scalar-relativistic ωB97M-V predicts that an isolated pair of neutral Ar and Mn atoms (lowest electronic state found, relative to the separate atoms) (remark: not checked against measurements) has an E_int at R = 0.2 Å of 8616.7 eV, an E_int at R = 0.25 Å of 5420.5 eV, an E_int at R = 0.3 Å of 3551.9 eV, an E_int at R = 0.35 Å of 2407.0 eV, an E_int at R = 0.4 Å of 1675.1 eV and an E_int at R = 0.45 Å of 1203.7 eV. ωB97M-V/SMD//B3LYP-D4 gives the second transition state in the aqueous cleavage of the Si-O bond of Si(CH3)(OH)2-OH (a cluster model of a low-k organosilicate) by HF with H3O⁺ (3 further explicit waters, etchant at 1 mol/L, its parts already together, associative path; at this point: Si-O breaks) a Wiberg index of the scissile Si–O bond to the leaving group of 0.22, a net atomic charge of the silicon centre from intrinsic atomic orbitals of 1.86 e and a net atomic charge of the leaving O from IAO population analysis of -0.75 e. ωB97X-D3(BJ) gives gaseous AlCl2Br⁺ (doublet, cation of: bromodichloroaluminium) a center-to-ligand d_min(Al–Cl) of 2.007 Å, a maximum centre-to-ligand Al–Cl distance of 2.082 Å, an internuclear separation R(Al–Br) of 2.310 Å, a smallest angle subtended at aluminum by its bromine and chlorine neighbours of 83 deg, a ∠(Br–Al–Cl)_max of 134 deg and a Cl–Al–Cl valence angle of 144 deg. LAK on r2SCAN geometries gives a Zn atom (bonded to 5 O; 3.81 Å from the defect) at an O vacancy (charge 0; the missing O was bonded to 2 In, 1 Ga and 1 Zn; nearest metals Ga at 1.4 Å, In at 2.0 Å, Zn at 2.5 Å, In at 2.7 Å and Zn at 3.2 Å) in amorphous InGaZnO4 (remark: such values missed their lab check; a learned potential made the glass) a ⁶⁷Zn quadrupole coupling constant (C_Q) of 41.2 MHz.